Crystal; Symmetry; System; Functional; Remark; Effective mass of electrons [m_e]; experiment
PbCaSn₂O₆; P4/mmm; -; PBE; -; 0.23; -
PbSi₅C₆; P3m1; -; GFN1-xTB (tight binding); -; 0.75; -
Ga₅AlP₃As₃; Cm; -; LDA; -; 0.09; -
InGaAl2N4; P-6m2; at 2 GPa; r2SCAN+D3(BJ)-ATM+SOC; -; 0.20; -
InGaZnO₄ (indium gallium zinc oxide); R3m; +1% strain along [11-20], no Poisson relaxation; PBE+D3(BJ); -; 0.17; unstrained InGaZnO4 (amorphous): electron mass 0.34 m_e
ordered SrHf₀.₅Ti₀.₅O₃; Amm2; biaxial ε_∥ = -0.8%, (001) plane; PBEsol; doubtful; 2.24; -
WO₃ (tungstic oxide); P1; biaxial ε_∥ = -1.5%, (001) plane; BLYP; doubtful; 2.46; unstrained WO3 (P21/c): electron mass 0.9 m_e (298 K, approximate value)
2H delafossite YCuO₂; -; at 12 GPa; LDA; -; 0.69; -
high quartz (silicon dioxide); -; +1.5% strain along [1-100], no Poisson relaxation; r2SCAN; -; 0.52; SiO2 (amorphous): electron mass 0.5 m_e (film, tunnelling effective mass, thermally grown thin oxide, Fowler-Nordheim tunnelling)
ordered W₀.₅Mo₀.₅O₃; Pm; biaxial ε_∥ = -1.5%, (001) plane; rVV10; doubtful; 0.69; -
CsGeClI₂; P4/mmm; -; PBEsol; doubtful: the gap is so narrow that the bands may be inverted; 0.05; -
Ge2SnTiO6; P4mm; -; PBEsol; -; 0.47; -
Bi₃InS₃Se₃; R3m; -; LDA; -; 0.17; -
hexagonal tripotassium antimonide; -; at 2 GPa; vdW-DF2; -; 0.11; -
HfZrN₂O; Cm; biaxial ε_∥ = +3%, (010) plane; PBEsol; -; 1.82; -
ordered Sc₀.₄In₀.₄Ga₀.₂N; R3m; biaxial ε_∥ = +1.5%, (0001) plane; LDA; -; 0.46; -
CsRbSnBr6; F-43m; -; PBE+D3(BJ); -; 0.33; -
Y2HfSiO7; Cm; -; PBEsol; -; 0.48; -
Sc2GaAlO6; Cm; -; MS2; -; 0.54; -
Ge2SSe; Pmn21; -; PBEsol; -; 0.27; -
ordered InGa₀.₅Al₀.₅Se₃; -; two-dimensional crystal; PBE; -; 0.32; -
ordered Ge₀.₂₅Si₀.₇₅O₂; C2; +2% equibiaxial strain in (001), other strain components zero; PBEsol; -; 0.60; -
α-NaH₂N; -; uniaxially strained by +4.5% along [001]; PBEsol; -; 0.44; -
CaPbHf₂O₆; Pmm2; -; PBE; doubtful; 0.89; -